First-principles data

With DD-RSH-CAM, we obtain for an interstitial Al atom in tetragonal perovskite TiPbO3 (remark: a lower state may be missing; this method missed its lab check on levels) a PL band width W(300 K) for hole capture by the +2 state of 0.76 eV. Calculations on Ru on C's site in C (Fd-3m) with HSE06 yield a PL band width W(300 K) for hole capture by the -1 state of 0.43 eV. With DD-RSH-CAM, we obtain for an interstitial Pd atom in beta-Ga2O3 (remark: a lower state may be missing; this method missed its lab check on levels) a PL band width W(300 K) for hole capture by the +1 state of 0.77 eV. Calculations on substitutional O on the N site in monoclinic ordered In0.125Al0.875N (Cm) (at the 4b lattice site of an ordered alloy, surrounded by 3 aluminum and 1 indium atoms averaging 1.92 Å from the site) with DD-RSH-CAM (remark: a lower state may be missing; a charge may not be stable; this method missed its lab check on levels) yield a PL band width W(300 K) for hole capture by the 0 state of 0.69 eV. Calculations on substitutional Cd on the Ta site in B-Ta2O5 with DD-RSH-CAM yield a PL band width W(300 K) for electron capture by the -2 state of 0.86 eV. Calculations on interstitial Li in rutile TiO2 (P42/mnm) with DD-RSH-CAM (remark: a lower state may be missing; this method missed its lab check on levels) yield a PL band width W(300 K) for hole capture by the 0 state of 0.73 eV. With HSE06, we obtain for an interstitial P atom in B-Nb2O5 (remark: a lower state may be missing; an unsure finite-size correction; this method missed its lab check on levels) a PL band width W(300 K) for hole capture by the +4 state of 0.74 eV. With DD-RSH-CAM, we obtain for Y on Ba's site in tetragonal BaTiO3 (P4mm) (remark: the perfect host is probably unstable at 0 K; this method missed its lab check on levels) a PL band width W(300 K) for hole capture by the 0 state of 0.75 eV. With HSE06, we obtain for Sb on Al's site in In3AlAs4 (P-43m) (an ordered alloy) a PL band width W(300 K) for hole capture by the +1 state of 0.26 eV. Calculations on Si on F's site in alpha-AlF3 (R-3c) with HSE06 (remark: a charge may not be stable) yield a PL band width W(300 K) for electron capture by the +2 state of 0.91 eV. Calculations on an interstitial H atom in fluorite CeO2 with HSE06 (remark: not checked against measurements) yield a PL band width W(300 K) for hole capture by the 0 state of 0.58 eV. With DD-RSH-CAM, we obtain for substitutional Mg on the Ga site in rhombohedral GaInZnO4 (R3m) (remark: a lower state may be missing; this method missed its lab check on levels) a PL band width W(300 K) for electron capture by the 0 state of 0.73 eV. Calculations on substitutional Cd on the Si site in orthorhombic Si2ON2 (Cmc2_1) with DD-RSH-CAM yield a PL band width W(300 K) for electron capture by the -1 state of 0.81 eV. Calculations on an interstitial Cu atom in anosovite-type Ta3N5 with DD-RSH-CAM (remark: a lower state may be missing; this method missed its lab check on levels) yield a PL band width W(300 K) for electron capture by the +2 state of 0.53 eV. With DD-RSH-CAM, we obtain for interstitial Na in ZrSiO4 (I41/amd) (remark: a lower state may be missing; the carriers may be the host's own; this method missed its lab check on levels) a PL band width W(300 K) for hole capture by the 0 state of 0.71 eV. Calculations on interstitial Co in B4C (Cm) with DD-RSH-CAM (remark: a lower state may be missing; this method missed its lab check on levels) yield a PL band width W(300 K) for hole capture by the 0 state of 0.46 eV. Calculations on substitutional Re on the W site in 2H-WSe2 with DD-RSH-CAM yield a PL band width W(300 K) for hole capture by the 0 state of 0.28 eV. Calculations on substitutional Co on the Al site in sapphire (Al2O3) with DD-RSH-CAM (remark: this method missed its lab check on levels) yield a PL band width W(300 K) for electron capture by the 0 state of 0.85 eV. Calculations on substitutional I on the S site in tungstenite (WS2) (P6_3/mmc) with DD-RSH-CAM (remark: this method missed its lab check on levels) yield a PL band width W(300 K) for hole capture by the 0 state of 0.18 eV. With HSE06, we obtain for substitutional Al on the Ge site in alpha-quartz GeO2 (P3_121) (remark: not checked against measurements) a PL band width W(300 K) for electron capture by the 0 state of 0.75 eV. With HSE06, we obtain for substitutional Zn on the C site in 3C-SiC (F-43m) a PL band width W(300 K) for electron capture by the +2 state of 0.45 eV. With DD-RSH-CAM, we obtain for interstitial Fe in diamond-cubic Ge (Fd-3m) (remark: an unsure finite-size correction; a lower state may be missing; a charge may not be stable; this method missed its lab check on levels) a PL band width W(300 K) for electron capture by the +2 state of 0.13 eV. Calculations on substitutional Ge on the B site in h-BN (P6_3/mmc) with DD-RSH-CAM (remark: this method missed its lab check on levels) yield a PL band width W(300 K) for hole capture by the 0 state of 0.85 eV. With HSE06, we obtain for interstitial Ta in cubic Y2O3 (Ia-3) (remark: a lower state may be missing; an unsure finite-size correction; a charge may not be stable; this method missed its lab check on levels) a PL band width W(300 K) for hole capture by the +4 state of 0.69 eV. Calculations on an interstitial Cu atom in rhombohedral YOF with HSE06 (remark: a lower state may be missing; this method missed its lab check on levels) yield a PL band width W(300 K) for electron capture by the +2 state of 0.71 eV. With HSE06, we obtain for substitutional Si on the O site in bromellite (BeO) a PL band width W(300 K) for hole capture by the 0 state of 0.82 eV. With DD-RSH-CAM, we obtain for Ga on Si's site in Si2CN4 (Aea2) (remark: this method missed its lab check on levels) a PL band width W(300 K) for electron capture by the 0 state of 0.65 eV. Calculations on substitutional La on the Ge site in zinc-blende Ge0.5Si0.5 (F-43m) with HSE06 (remark: not converged with the cell's size; a charge may not be stable; not checked against measurements) yield a PL band width W(300 K) for electron capture by the 0 state of 0.25 eV. With DD-RSH-CAM, we obtain for an interstitial Al atom in ferroelectric TaLiO3 (remark: a lower state may be missing; the guest may have taken a host atom's site; this method missed its lab check on levels) a PL band width W(300 K) for hole capture by the +2 state of 0.62 eV. Calculations on substitutional Ta on the Ga site in monoclinic ordered Ga0.125Al0.875N (Cm) (chemically ordered alloy) with HSE06 yield a PL band width W(300 K) for hole capture by the +1 state of 0.64 eV. With DD-RSH-CAM, we obtain for substitutional Cr on the Si site in tetragonal ordered Ge0.25Si0.75 (P-4m2) (at the 2g position of the ordered alloy, a site surrounded by 2 Si and 2 Ge atoms at 2.38 Å on average) (remark: this method missed its lab check on levels) a PL band width W(300 K) for hole capture by the -1 state of 0.21 eV. With DD-RSH-CAM, we obtain for substitutional Pd on the Mg site in cubic MgO (Fm-3m) a PL band width W(300 K) for electron capture by the +1 state of 0.93 eV.